According to hybrid DFT (HSE06), neutral interstitial hydrogen in Fe8Al (I4/mmm, no. 139) (27 atoms per supercell) has a density of states within about 0.4 eV of the Fermi energy of 0.347 states/eV per atom, a spin polarization near the Fermi level of -45.42 %, a total spin moment per cell of 66.59 Bohr magnetons and a highest spin moment of any atom of 3.016 Bohr magnetons.
According to hybrid DFT (HSE06), La4RuCuAu2 (Pmm2, no. 25) has a density of states within about 0.4 eV of the Fermi energy of 0.610 states/eV per atom and a mixing enthalpy with respect to Pmm2 La4RuCu3 and Pmm2 La4RuAu3 of -4.961 meV per atom.
At the rev-vdW-DF2 level, cobalt replacing ruthenium in Mg3Ru2Ga3 (P-62m, no. 189) (1-in-6 replacement) shows a density of states within about 0.4 eV of the Fermi energy of 0.510 states/eV per atom.
At the WC level, TiAl2 (P2/m, no. 10) shows a density of states within about 0.4 eV of the Fermi energy of 0.484 states/eV per atom.
According to DFT-LDA, diamond cubic Sn has a density of states within about 0.4 eV of the Fermi energy of 0.096 states/eV per atom.
At the r2SCAN+rVV10 level, nickel replacing chromium in Y2CrFe (R3m, no. 160) (1-in-7 replacement) shows a density of states within about 0.4 eV of the Fermi energy of 1.022 states/eV per atom.
At the hybrid DFT (HSE06) level, YNiCuSi2 (I-4m2, no. 119) shows a density of states within about 0.4 eV of the Fermi energy of 0.294 states/eV per atom.
At the hybrid DFT (HSE06) level, La3Cu4P4O2 (I4/mmm, no. 139) (remark: doubtful) shows a density of states within about 0.4 eV of the Fermi energy of 0.198 states/eV per atom.